Calculated properties

[r²SCAN+rVV10//rev-vdW-DF2] reaction Rh(acac)(cod)* → Rh(cod)* + acac* on Rh(211) precovered with 5.6 Al per nm², 1.78 nm² cell, acac: acetylacetonate, cod: 1,5-cyclooctadiene (remark: the same calculation in rev-vdW-DF2 missed its lab check on clean surfaces' barriers; the clean surface was searched harder than the layer; no saddle was found on the path; the slab's lower magnetic state isn't used; the top lies below the separated reactants or products): difference in the proposed energy profile's maximum, precovered minus clean surface, with the gas phase as energy zero = 0.20 eV
[optB88-vdW//rev-vdW-DF2] elementary step SiH4* → SiH3* + H* on NbSi2(10-12) (Si termination) with CH3O pre-adsorbed at 7.8 per nm², surface cell area 1.53 nm² (remark: the same calculation in rev-vdW-DF2 missed its lab check on clean surfaces' barriers; the surface itself rearranges; the layer rearranges into a higher form than its reference, and a lower one may exist; no saddle was found on the path; it binds differently on the clean surface): difference in the proposed energy profile's maximum, precovered minus clean surface, with the gas phase as energy zero = 1.11 eV
[r²SCAN+rVV10//rev-vdW-DF2] reaction Ta(CH3)3Cl2* → Ta(CH3)3Cl* + Cl* on Si-terminated TaSi2(10-12) precovered with 7.9 Cl per nm², surface cell area 1.53 nm² (remark: the same calculation in rev-vdW-DF2 missed its lab check on clean surfaces' barriers; the layer has a lower arrangement that the search missed; the surface itself rearranges; counts from the reactant's rearranged layer; the top may be too high, as its layer is in a higher form than the reactant's; may include a further rebuilding of the surface; no saddle was found on the path; it binds differently on the clean surface): difference in the proposed energy profile's maximum, precovered minus clean surface, with the gas phase as energy zero = 1.85 eV
[rev-vdW-DF2] reaction Ni(CH2CHCH2)(Cp)* → Ni(Cp)* + CH2CHCH2* on Ni-terminated δ-Ni2Si(100) (axes b < a < c) precovered with 1.9 CH2CHCH2 per nm², surface cell area 1.05 nm² (remark: this method missed its lab check on clean surfaces' barriers; the layer rearranges into a higher form than its reference, and a lower one may exist; no saddle was found on the path; it binds differently on the clean surface; the clean surface's value is doubtful): difference in the proposed energy profile's maximum, precovered minus clean surface, with the gas phase as energy zero = 1.65 eV